Relaxed structures from a DFT study of the ligand transfer F* + ZrCl4 → Cl* + ZrFCl3, which hands Cl to a top Li atom (originally bonded to 5 F) on LiF(100)

They can include metastable forms and reference structures, such as a clean host or a free molecule. Learned potentials proposed many of the starting structures, and made any amorphous part.

A slab (Cl4F75Li75Zr), relaxed in r2SCAN+rVV10 with the first 60 atoms held:
155
Lattice="11.5842 0 0 -5.4514 10.2214 0 0 0 25" pbc="T T F"
F 0 0 6
F 2.726 0.682 6
F 5.452 1.363 6
F 8.177 2.044 6
F -0.681 2.726 6
F 2.045 3.407 6
F 4.77 4.088 6
F 7.496 4.77 6
F -1.363 5.451 6
F 1.363 6.133 6
F 4.089 6.814 6
F 6.814 7.496 6
F -2.044 8.177 6
F 0.682 8.859 6
F 3.407 9.54 6
Li 7.155 0.34 6.057
Li 9.881 1.022 6.057
Li 1.022 1.703 6.057
Li 3.748 2.385 6.057
Li 6.473 3.066 6.057
Li 9.199 3.748 6.058
Li 0.341 4.429 6.057
Li 3.066 5.111 6.057
Li 5.792 5.792 6.057
Li -3.066 6.473 6.057
Li -0.341 7.155 6.058
Li 2.385 7.836 6.057
Li 5.111 8.518 6.057
Li -3.748 9.199 6.057
Li -1.022 9.881 6.058
Li 0 0 7.998
F 7.155 0.341 8.009
Li 2.725 0.681 7.998
F 9.881 1.022 8.008
Li 5.451 1.363 7.999
F 1.023 1.704 8.008
Li 8.177 2.044 7.998
F 3.748 2.385 8.009
Li -0.682 2.725 7.998
F 6.474 3.067 8.008
Li 2.044 3.407 7.998
F 9.2 3.748 8.008
Li 4.77 4.088 7.998
F 0.341 4.429 8.008
Li 7.495 4.77 7.998
F 3.067 5.111 8.009
Li -1.363 5.451 7.998
F 5.793 5.792 8.008
Li 1.363 6.133 7.998
F -3.066 6.474 8.008
Li 4.088 6.814 7.998
F -0.34 7.155 8.008
Li 6.814 7.495 7.998
F 2.385 7.837 8.009
Li -2.045 8.177 7.998
F 5.111 8.518 8.008
Li 0.681 8.858 7.998
F -3.747 9.199 8.008
Li 3.407 9.54 7.998
F -1.022 9.881 8.008
F 0.002 0.001 9.987
Li 7.154 0.34 10
F 2.731 0.689 9.995
Li 9.882 1.022 9.996
F 5.45 1.374 10.001
Li 1.02 1.709 9.998
F 8.171 2.048 9.999
Li 3.742 2.374 9.988
F -0.681 2.728 9.991
Li 6.484 3.057 9.99
F 2.055 3.411 10.001
Li 9.202 3.749 9.997
F 4.769 4.087 9.973
Li 0.341 4.427 10
F 7.487 4.765 9.996
Li 3.054 5.115 9.99
F -1.363 5.451 9.991
Li 5.798 5.802 9.983
F 1.37 6.128 9.999
Li -3.063 6.472 9.995
F 4.089 6.804 9.997
Li -0.341 7.156 9.996
F 6.809 7.488 9.992
Li 2.385 7.839 9.998
F -2.045 8.179 9.987
Li 5.108 8.521 9.995
F 0.683 8.86 9.991
Li -3.748 9.199 9.99
F 3.407 9.539 9.991
Li -1.016 9.88 9.998
Li 4.766 4.082 11.847
Li 0.001 0.004 11.987
F 7.155 0.345 11.979
Li 2.72 0.672 11.977
F 9.885 1.02 11.969
Li 5.455 1.372 12.021
F 1.025 1.71 11.973
Li 8.18 2.042 11.997
F 3.768 2.419 12.026
Li -0.68 2.726 11.994
F 6.436 3.087 12.028
Li 2.051 3.415 12.023
F 9.196 3.747 11.976
F 0.345 4.431 11.979
Li 7.492 4.762 11.999
F 3.102 5.087 12.027
Li -1.364 5.452 11.991
F 5.773 5.759 12.001
Li 1.36 6.134 11.997
F -3.071 6.476 11.969
Li 4.083 6.808 11.998
F -0.344 7.157 11.969
Li 6.821 7.507 11.976
F 2.386 7.833 11.976
Li -2.042 8.18 11.986
F 5.115 8.515 11.968
Li 0.681 8.86 11.993
F -3.752 9.192 11.957
Li 3.408 9.539 11.99
F -1.018 9.886 11.973
Li 7.16 0.326 13.948
F 2.699 0.638 13.914
Li 9.886 1.022 13.939
Li 1.005 1.697 13.946
Li 0.327 4.427 13.949
F 7.463 4.795 13.938
Li 5.862 5.908 13.94
Li -3.045 6.479 13.931
F 4.126 6.797 13.937
Li -0.344 7.16 13.939
Li 2.384 7.847 13.948
Li 5.105 8.539 13.931
Li -3.749 9.198 13.925
Li -1.019 9.863 13.946
F 11.576 0.001 13.974
F 5.453 1.373 13.993
F 8.209 2.029 13.962
Li 3.672 2.259 14.007
F -0.676 2.728 13.98
F 2.053 3.414 13.993
Li 9.21 3.752 13.95
F -1.372 5.448 13.979
F 1.336 6.153 13.963
F 6.828 7.519 13.977
F -2.039 8.17 13.975
F 0.682 8.865 13.979
F 3.409 9.53 13.978
Li 6.589 3.012 14.078
Li 2.965 5.187 14.077
F 4.718 4.001 14.737
Cl 3.374 1.773 16.669
Cl 6.946 3.448 16.686
Cl 3.207 5.715 16.699
Zr 4.587 3.774 16.887
Cl 4.673 3.9 19.23

A slab (Cl4F75Li75Zr), relaxed in r2SCAN+rVV10 with the first 60 atoms held:
155
Lattice="11.5842 0 0 -5.4514 10.2214 0 0 0 25" pbc="T T F"
F 0 0 6
F 2.726 0.682 6.001
F 5.452 1.363 6.001
F 8.177 2.044 6.001
F -0.681 2.726 6
F 2.045 3.407 6.001
F 4.77 4.088 6
F 7.496 4.77 6
F -1.363 5.451 6
F 1.363 6.133 6.001
F 4.089 6.814 6
F 6.814 7.496 6
F -2.044 8.177 6
F 0.682 8.859 6
F 3.407 9.54 6
Li 7.155 0.34 6.057
Li 9.881 1.022 6.057
Li 1.022 1.703 6.057
Li 3.748 2.385 6.057
Li 6.473 3.066 6.057
Li 9.199 3.748 6.058
Li 0.341 4.429 6.057
Li 3.066 5.111 6.057
Li 5.792 5.792 6.057
Li -3.066 6.473 6.057
Li -0.341 7.155 6.058
Li 2.385 7.836 6.057
Li 5.111 8.518 6.057
Li -3.748 9.199 6.057
Li -1.022 9.881 6.058
Li 0 0 7.998
F 7.155 0.341 8.009
Li 2.725 0.681 7.998
F 9.881 1.022 8.008
Li 5.451 1.363 7.999
F 1.023 1.704 8.008
Li 8.177 2.044 7.998
F 3.748 2.385 8.009
Li -0.682 2.725 7.998
F 6.474 3.067 8.008
Li 2.044 3.407 7.998
F 9.2 3.748 8.008
Li 4.77 4.088 7.998
F 0.341 4.429 8.008
Li 7.495 4.77 7.998
F 3.067 5.111 8.009
Li -1.363 5.451 7.998
F 5.793 5.792 8.008
Li 1.363 6.133 7.998
F -3.066 6.474 8.008
Li 4.088 6.814 7.998
F -0.34 7.155 8.008
Li 6.814 7.495 7.998
F 2.385 7.837 8.009
Li -2.045 8.177 7.998
F 5.111 8.518 8.008
Li 0.681 8.858 7.998
F -3.747 9.199 8.008
Li 3.407 9.54 7.998
F -1.022 9.881 8.008
Li 7.152 0.343 9.996
F 2.722 0.675 9.994
Li 9.881 1.026 9.999
F 5.448 1.366 9.99
Li 1.019 1.705 9.998
F 8.177 2.046 9.991
Li 3.748 2.385 9.989
F -0.681 2.724 9.991
Li 6.478 3.065 9.999
F 2.049 3.405 9.989
Li 9.199 3.744 9.998
F 4.774 4.095 9.995
Li 0.346 4.427 9.996
F 7.495 4.78 9.998
Li 3.064 5.114 9.999
F -1.368 5.455 9.998
Li 5.785 5.779 9.984
F 1.365 6.133 9.991
Li -3.053 6.466 9.988
F 4.098 6.818 9.999
Li -0.337 7.157 9.999
F 6.814 7.496 9.969
Li 2.383 7.834 10
F -2.054 8.173 9.998
Li 5.098 8.526 9.988
F 0.68 8.858 9.991
Li -3.74 9.212 9.983
F 3.413 9.536 9.999
Li -1.019 9.878 9.999
F 6.134 10.211 9.998
Li 6.815 7.497 11.831
F 7.142 0.348 11.963
Li 2.735 0.697 11.98
F 9.883 1.021 11.976
Li 5.451 1.363 11.991
F 1.027 1.695 11.976
Li 8.176 2.048 11.995
F 3.747 2.384 11.968
Li -0.68 2.723 11.997
F 6.469 3.076 11.977
Li 2.044 3.406 11.992
F 9.196 3.751 11.976
Li 4.76 4.071 11.979
F 0.354 4.421 11.963
Li 7.506 4.778 12.013
F 3.077 5.111 11.978
Li -1.352 5.446 11.987
F 5.812 5.824 12.007
Li 1.367 6.133 11.996
F -3.105 6.498 12.026
Li 4.091 6.827 12.013
F -0.342 7.157 11.976
F 2.39 7.835 11.977
Li -2.044 8.166 12.009
F 5.151 8.495 12.026
Li 0.679 8.858 11.996
F -3.767 9.167 12.005
Li 3.398 9.546 11.988
F -1.033 9.881 11.976
Li 6.123 10.216 12.01
Li 7.145 0.346 13.937
Li 3.747 2.384 13.945
Li 0.351 4.423 13.938
F -1.312 5.421 13.918
Li 5.712 5.659 13.928
Li -3.673 9.323 13.926
F 3.357 9.571 13.918
F 2.74 0.705 13.982
Li 9.87 1.036 13.96
F 5.455 1.36 13.976
Li 1.014 1.72 13.954
F 8.173 2.062 13.978
F -0.679 2.711 13.979
Li 6.479 3.046 13.951
F 2.04 3.408 13.978
Li 9.209 3.738 13.961
F 4.753 4.06 13.977
F 7.463 4.801 13.974
Li 3.046 5.106 13.952
F 1.38 6.137 13.979
F 4.131 6.8 13.974
Li -0.324 7.153 13.96
Li 2.372 7.839 13.961
F -2.078 8.193 13.969
F 0.668 8.854 13.979
Li -1.003 9.881 13.951
F -5.42 10.198 13.97
Li -2.919 6.39 14.09
Li 4.969 8.608 14.092
F 6.828 7.517 14.773
Cl -2.677 6.274 16.581
Cl 4.754 8.764 16.583
Zr 6.814 7.491 16.844
Cl 5.751 5.716 17.943
Cl -3.756 9.183 18.109

A slab (Cl4F75Li75Zr), relaxed in r2SCAN+rVV10 with the first 60 atoms held:
155
Lattice="11.5842 0 0 -5.4514 10.2214 0 0 0 25" pbc="T T F"
F 0 0 6
F 2.726 0.682 6.001
F 5.452 1.363 6.001
F 8.177 2.044 6.001
F -0.681 2.726 6
F 2.045 3.407 6.001
F 4.77 4.088 6
F 7.496 4.77 6
F -1.363 5.451 6
F 1.363 6.133 6.001
F 4.089 6.814 6
F 6.814 7.496 6
F -2.044 8.177 6
F 0.682 8.859 6
F 3.407 9.54 6
Li 7.155 0.34 6.057
Li 9.881 1.022 6.057
Li 1.022 1.703 6.057
Li 3.748 2.385 6.057
Li 6.473 3.066 6.057
Li 9.199 3.748 6.058
Li 0.341 4.429 6.057
Li 3.066 5.111 6.057
Li 5.792 5.792 6.057
Li -3.066 6.473 6.057
Li -0.341 7.155 6.058
Li 2.385 7.836 6.057
Li 5.111 8.518 6.057
Li -3.748 9.199 6.057
Li -1.022 9.881 6.058
Li 0 0 7.998
F 7.155 0.341 8.009
Li 2.725 0.681 7.998
F 9.881 1.022 8.008
Li 5.451 1.363 7.999
F 1.023 1.704 8.008
Li 8.177 2.044 7.998
F 3.748 2.385 8.009
Li -0.682 2.725 7.998
F 6.474 3.067 8.008
Li 2.044 3.407 7.998
F 9.2 3.748 8.008
Li 4.77 4.088 7.998
F 0.341 4.429 8.008
Li 7.495 4.77 7.998
F 3.067 5.111 8.009
Li -1.363 5.451 7.998
F 5.793 5.792 8.008
Li 1.363 6.133 7.998
F -3.066 6.474 8.008
Li 4.088 6.814 7.998
F -0.34 7.155 8.008
Li 6.814 7.495 7.998
F 2.385 7.837 8.009
Li -2.045 8.177 7.998
F 5.111 8.518 8.008
Li 0.681 8.858 7.998
F -3.747 9.199 8.008
Li 3.407 9.54 7.998
F -1.022 9.881 8.008
F 0 0 9.985
Li 7.152 0.334 9.993
F 2.731 0.681 9.986
Li 9.884 1.015 9.999
F 5.458 1.372 9.991
Li 1.03 1.698 9.997
F 8.18 2.058 9.997
Li 3.752 2.387 10.003
F -0.684 2.74 9.998
Li 6.465 3.067 9.999
F 2.042 3.414 10
Li 9.198 3.735 9.981
F 4.774 4.092 9.997
Li 0.36 4.425 9.99
F 7.508 4.774 9.994
Li 3.068 5.112 10.007
F -1.368 5.45 9.973
Li 5.781 5.789 10.002
F 1.355 6.128 9.999
Li -3.077 6.485 9.98
F 4.088 6.807 9.998
Li -0.329 7.164 9.988
F 6.818 7.486 9.997
Li 2.386 7.831 10.005
F -2.044 8.163 9.998
Li 5.1 8.521 9.995
F 0.674 8.846 9.992
Li -3.75 9.207 10
F 3.4 9.539 9.985
Li -1.02 9.89 9.997
Li -1.363 5.451 11.843
Li 7.501 4.772 11.941
Li 11.582 -0.001 11.996
F 7.143 0.326 11.95
Li 2.729 0.676 11.995
F 9.885 1.026 11.962
Li 5.457 1.371 12.001
F 1.041 1.706 11.961
Li 8.164 2.026 11.971
F 3.759 2.39 11.981
Li -0.662 2.717 11.982
F 6.491 3.102 12.001
Li 2.059 3.402 12.003
F 9.205 3.803 12.044
Li 4.786 4.091 12.021
F 0.309 4.457 12.017
F 3.06 5.11 11.997
F 5.816 5.771 12.003
Li 1.351 6.127 12.026
F -3.041 6.428 12.042
Li 4.087 6.81 12.011
F -0.361 7.112 12.014
Li 6.785 7.506 11.972
F 2.368 7.824 11.988
Li -2.039 8.194 11.979
F 5.085 8.52 11.955
Li 0.682 8.862 11.992
F -3.749 9.198 11.963
Li 3.404 9.545 11.993
F -1.012 9.888 11.959
Li 7.158 0.332 13.938
Li 1.029 1.678 13.938
F 8.128 2.001 13.851
F -0.619 2.738 13.888
F 6.739 7.509 13.857
F -1.989 8.195 13.88
Li 5.099 8.531 13.941
Li -1.031 9.905 13.941
F -0.004 0.006 13.972
F 2.723 0.679 13.974
Li 9.881 0.995 13.998
F 5.439 1.356 13.983
Li 3.759 2.382 13.967
F 2.08 3.402 13.997
Li 9.238 3.516 13.995
F 4.802 4.096 13.986
Li 0.445 4.348 14.044
Li 3.087 5.104 13.973
F 1.284 6.112 14.02
Li -3.149 6.698 13.991
F 4.052 6.807 13.995
Li -0.292 7.273 14.026
Li 2.395 7.847 13.96
F 0.699 8.874 13.985
Li -3.765 9.221 14.001
F 3.408 9.534 13.971
Li 6.442 3.011 14.056
Li 5.739 5.824 14.066
F 7.627 4.808 14.405
F -1.584 5.396 14.885
Cl 9.34 2.728 16.42
Cl -3.39 7.463 16.417
Zr 8.641 5.065 16.523
Cl 6.403 4.532 17.163
Cl -1.675 5.371 18.472

A slab (Cl4F75Li75Zr), relaxed in r2SCAN+rVV10 with the first 60 atoms held:
155
Lattice="11.5842 0 0 -5.4514 10.2214 0 0 0 25" pbc="T T F"
F 0 0 6
F 2.726 0.682 6
F 5.452 1.363 6
F 8.177 2.044 6
F -0.681 2.726 6
F 2.045 3.407 6
F 4.77 4.088 6
F 7.496 4.77 6
F -1.363 5.451 6
F 1.363 6.133 6
F 4.089 6.814 6
F 6.814 7.496 6
F -2.044 8.177 6
F 0.682 8.859 6
F 3.407 9.54 6
Li 7.155 0.34 6.057
Li 9.881 1.022 6.057
Li 1.022 1.703 6.057
Li 3.748 2.385 6.057
Li 6.473 3.066 6.057
Li 9.199 3.748 6.058
Li 0.341 4.429 6.057
Li 3.066 5.111 6.057
Li 5.792 5.792 6.057
Li -3.066 6.473 6.057
Li -0.341 7.155 6.058
Li 2.385 7.836 6.057
Li 5.111 8.518 6.057
Li -3.748 9.199 6.057
Li -1.022 9.881 6.058
Li 0 0 7.998
F 7.155 0.341 8.009
Li 2.725 0.681 7.998
F 9.881 1.022 8.008
Li 5.451 1.363 7.999
F 1.023 1.704 8.008
Li 8.177 2.044 7.998
F 3.748 2.385 8.009
Li -0.682 2.725 7.998
F 6.474 3.067 8.008
Li 2.044 3.407 7.998
F 9.2 3.748 8.008
Li 4.77 4.088 7.998
F 0.341 4.429 8.008
Li 7.495 4.77 7.998
F 3.067 5.111 8.009
Li -1.363 5.451 7.998
F 5.793 5.792 8.008
Li 1.363 6.133 7.998
F -3.066 6.474 8.008
Li 4.088 6.814 7.998
F -0.34 7.155 8.008
Li 6.814 7.495 7.998
F 2.385 7.837 8.009
Li -2.045 8.177 7.998
F 5.111 8.518 8.008
Li 0.681 8.858 7.998
F -3.747 9.199 8.008
Li 3.407 9.54 7.998
F -1.022 9.881 8.008
Li 7.148 0.344 9.989
F 2.715 0.669 9.99
Li 9.882 1.029 9.995
F 5.445 1.365 9.978
Li 1.021 1.707 9.997
F 8.178 2.046 9.979
Li 3.745 2.382 9.99
F -0.676 2.726 9.981
Li 6.474 3.063 9.997
F 2.051 3.414 9.989
Li 9.202 3.747 9.994
F 4.774 4.105 9.999
Li 0.346 4.431 9.995
F 7.489 4.786 10.003
Li 3.062 5.109 10.001
F -1.368 5.458 9.994
Li 5.793 5.778 9.989
F 1.373 6.136 9.991
Li -3.055 6.47 9.997
F 4.108 6.818 10.002
Li -0.339 7.156 9.999
F 6.806 7.493 9.996
Li 2.381 7.833 9.999
F -2.06 8.174 10.001
Li 5.106 8.527 9.987
F 0.683 8.853 9.99
Li -3.743 9.208 9.996
F 3.417 9.527 9.996
Li -1.023 9.878 9.997
F 6.132 10.203 10.005
F 7.137 0.342 11.94
F 3.734 2.371 11.943
Li 6.805 7.492 11.89
Li -0.006 0.011 12.012
Li 2.727 0.695 11.983
F 9.881 1.029 11.952
Li 5.445 1.362 11.977
F 1.024 1.707 11.963
Li 8.173 2.042 11.974
Li -0.677 2.732 11.98
F 6.475 3.063 11.957
Li 2.047 3.414 11.994
F 9.211 3.753 11.955
Li 4.754 4.075 11.986
F 0.349 4.432 11.962
Li 7.502 4.762 12.007
F 3.085 5.14 12.004
Li -1.343 5.446 11.987
Li 1.378 6.133 12.001
F -3.098 6.494 12.032
Li 4.105 6.809 11.955
F -0.34 7.156 11.965
F 2.419 7.818 11.998
Li -2.045 8.178 12.016
Li 0.682 8.859 11.986
F -3.775 9.173 12.038
Li 3.394 9.545 11.972
F -1.033 9.879 11.964
F 5.795 5.832 12.085
F 5.135 8.475 12.086
Li 7.15 0.345 13.924
Li 9.855 1.082 13.937
Li 0.998 1.754 13.942
Li 3.745 2.367 13.93
Li 6.48 2.993 13.949
Li 9.208 3.721 13.931
F 4.718 3.994 13.874
F 7.552 4.716 13.937
F 1.366 6.149 13.94
Li -0.316 7.164 13.94
F 3.346 9.579 13.857
Li -0.991 9.882 13.938
F -0.007 0.084 13.955
F 2.748 0.719 13.977
F 5.461 1.34 13.958
F 8.174 2.037 13.954
F -0.697 2.747 13.961
F 2.013 3.4 13.969
Li 0.34 4.439 13.952
F -1.322 5.444 13.978
Li -2.916 6.386 14.016
Li 2.315 7.873 14.011
F -2.02 8.186 13.962
F 0.675 8.861 13.968
Li -3.66 9.371 14.008
Li 2.992 5.036 14.063
Li 5.84 5.452 14.12
Li 4.997 8.79 14.121
F 4.092 6.789 14.464
Cl 6.855 7.572 15.212
F 5.61 5.098 16.016
Zr 4.699 6.706 16.653
Cl 4.111 9.063 16.659
Cl 2.575 5.666 16.927
Cl 5.636 6.662 18.798

A slab (Cl4F75Li75Zr), relaxed in r2SCAN+rVV10 with the first 60 atoms held:
155
Lattice="11.5842 0 0 -5.4514 10.2214 0 0 0 25" pbc="T T F"
F 0 0 6
F 2.726 0.682 6
F 5.452 1.363 6
F 8.177 2.044 6
F -0.681 2.726 6
F 2.045 3.407 6
F 4.77 4.088 6
F 7.496 4.77 6
F -1.363 5.451 6
F 1.363 6.133 6
F 4.089 6.814 6
F 6.814 7.496 6
F -2.044 8.177 6
F 0.682 8.859 6
F 3.407 9.54 6
Li 7.155 0.34 6.057
Li 9.881 1.022 6.057
Li 1.022 1.703 6.057
Li 3.748 2.385 6.057
Li 6.473 3.066 6.057
Li 9.199 3.748 6.058
Li 0.341 4.429 6.057
Li 3.066 5.111 6.057
Li 5.792 5.792 6.057
Li -3.066 6.473 6.057
Li -0.341 7.155 6.058
Li 2.385 7.836 6.057
Li 5.111 8.518 6.057
Li -3.748 9.199 6.057
Li -1.022 9.881 6.058
Li 0 0 7.998
F 7.155 0.341 8.009
Li 2.725 0.681 7.998
F 9.881 1.022 8.008
Li 5.451 1.363 7.999
F 1.023 1.704 8.008
Li 8.177 2.044 7.998
F 3.748 2.385 8.009
Li -0.682 2.725 7.998
F 6.474 3.067 8.008
Li 2.044 3.407 7.998
F 9.2 3.748 8.008
Li 4.77 4.088 7.998
F 0.341 4.429 8.008
Li 7.495 4.77 7.998
F 3.067 5.111 8.009
Li -1.363 5.451 7.998
F 5.793 5.792 8.008
Li 1.363 6.133 7.998
F -3.066 6.474 8.008
Li 4.088 6.814 7.998
F -0.34 7.155 8.008
Li 6.814 7.495 7.998
F 2.385 7.837 8.009
Li -2.045 8.177 7.998
F 5.111 8.518 8.008
Li 0.681 8.858 7.998
F -3.747 9.199 8.008
Li 3.407 9.54 7.998
F -1.022 9.881 8.008
F 0.01 0 9.999
Li 7.156 0.34 9.99
F 2.722 0.683 10
Li 9.88 1.023 9.994
F 5.444 1.368 9.99
Li 1.017 1.696 9.987
F 8.177 2.046 9.983
Li 3.761 2.381 9.989
F -0.672 2.73 9.989
Li 6.474 3.069 10
F 2.049 3.409 9.971
Li 9.194 3.747 9.996
F 4.765 4.093 10.004
Li 0.333 4.437 9.989
F 7.492 4.778 9.998
Li 3.073 5.122 9.993
F -1.364 5.452 10
Li 5.79 5.781 10.001
F 1.367 6.123 9.994
Li -3.062 6.47 9.999
F 4.094 6.809 10.004
Li -0.339 7.157 9.999
F 6.812 7.495 9.989
Li 2.381 7.834 9.997
F -2.054 8.175 9.999
Li 5.106 8.524 9.994
F 0.678 8.857 9.983
Li -3.742 9.204 9.999
F 3.414 9.534 9.988
Li -1.021 9.876 9.997
Li 2.052 3.416 11.857
Li 6.81 7.495 11.905
F 7.158 0.338 11.954
Li 2.732 0.69 11.994
F 9.88 1.022 11.952
Li 5.458 1.358 11.982
F 1.049 1.744 11.993
Li 8.178 2.042 11.977
F 3.72 2.404 12.011
Li -0.68 2.731 11.984
F 6.464 3.058 11.968
F 9.204 3.75 11.959
Li 4.759 4.079 12.022
F 0.376 4.409 12.007
Li 7.491 4.768 12.019
F 3.048 5.075 12.018
Li -1.364 5.45 11.993
F 5.802 5.807 12.025
Li 1.362 6.123 12.01
F -3.097 6.491 12.022
Li 4.095 6.826 11.999
F -0.339 7.145 11.964
F 2.378 7.837 11.958
Li -2.045 8.178 12.014
F 5.14 8.515 11.999
Li 0.685 8.856 11.979
F -3.763 9.18 12.018
Li 3.404 9.541 11.983
F -1.018 9.889 11.962
Li 6.13 10.216 12.008
F -0.026 0.054 13.946
Li 7.166 0.334 13.928
F 2.72 0.719 13.933
Li 9.869 1.043 13.921
F -0.677 2.725 13.919
Li 6.505 3.031 13.936
Li 9.188 3.717 13.938
F 4.056 6.863 13.893
Li -0.324 7.175 13.935
Li 2.369 7.844 13.934
F -1.975 8.204 13.948
Li -0.979 9.864 13.937
F 5.486 1.334 13.956
Li 0.96 1.659 13.952
F 8.188 2.029 13.961
Li 3.849 2.296 14.032
F 4.744 4.039 13.997
Li 0.231 4.464 14.028
F 7.501 4.697 13.953
Li 3.11 5.26 14.034
F -1.369 5.446 13.962
Li 5.732 5.663 14.046
F 1.334 6.119 13.976
Li -2.959 6.404 14.027
Li 4.993 8.592 14.019
F 0.703 8.854 13.962
Li -3.66 9.309 14.021
F 3.383 9.565 13.97
F 2.026 3.425 14.598
Cl 6.82 7.499 15.042
F 3.194 5.353 16.018
Cl 3.512 1.792 16.744
Zr 2.286 3.828 16.742
Cl -0.088 3.939 16.753
Cl 2.619 4.387 18.996
